Simulation summary

- silicon dangling bond back-bonded to one silicon and two germanium atoms near the interface of HfO2/SiO2 on Si0.75Ge0.25(001) biaxially strained to match silicon, Si0.75Ge0.25 side of interface 4, the lower (001) face of Si0.75Ge0.25 against SiO2, 0.6 Å in: r²SCAN (remark: one site in one model; shallow levels aren't counted) stable charge with the Fermi level at the VBM of Si0.75Ge0.25 0.00 e, stable charge with the Fermi level at the CBM of Si0.75Ge0.25 -1 e